Simulation summary

Formula & Space group & Case & Theory & Remark & Result \\
\hline
ZrCuSi2 & P4/nmm, No. 129 & - & DFT (LDA) & - & density of states within about 0.2 eV of the Fermi level 0.411 states/eV per atom \\
FrPdH & Cmcm, No. 63 & - & hybrid DFT (HSE06) & - & formation energy -0.34 eV/atom \\
MgCd2S3 & P-3m1 & +4.5% biaxial strain in the (0001) plane & DFT (r2SCAN) & - & energy relative to the unstrained cell 33.98 meV/atom; mean in-plane stress, positive in tension 5.891 GPa \\
Ba2Sn3O8 & C2/m & - & SevenNet-l3i5 (machine-learned potential) & - & volume 16.9 Å³/atom \\
InGaSTe2 & Cc, No. 9 & -1.5% biaxial strain in the (001) plane & TPSSh & - & calculated smallest direct gap 1.961 eV \\
Ru4Zn3NiP4 & P-43m & - & r²SCAN+rVV10 & - & formation energy -0.22 eV/atom \\
SnSSe & P-3m1, No. 164 & - & vdW-DF3-opt2 & - & volume 24.4 Å³/atom \\
CaRu2SiP & I4mm, No. 107 & - & revTPSS & - & volume 16.1 Å³/atom \\
CsKSe & R-3m, No. 166 & - & DFT (PBEsol) & - & formation energy -1.08 eV/atom \\
GaSb & P42/mnm & - & optB88-vdW & - & volume 32.3 Å³/atom \\
ScRhCoCd & Imm2, No. 44 & - & HSE12s & doubtful & volume 16.7 Å³/atom \\
niobium iron antimonide half-Heusler & - & -3% biaxial strain in the (001) plane & DFT (r2SCAN) & - & energy relative to the unstrained cell 40.87 meV/atom; mean in-plane stress, positive in tension -12.97 GPa \\
Zn3Al & P63/mmc, No. 194 & - & DFT (LDA) & doubtful: it includes the strain energy of another functional's geometry & formation energy 0.06 eV/atom \\
Ba2Sr2Ag & P4/mmm, No. 123 & - & PET-OMat-S (machine-learned potential) & - & formation energy -0.10 eV/atom \\
Rb3K3Hg3Te2Se & Imm2, No. 44 & - & DFT (r2SCAN) & - & volume 36.3 Å³/atom \\
Na4BaAs2 & R-3m, No. 166 & - & vdW-DF-cx & - & elastic Debye temperature 251.5 K \\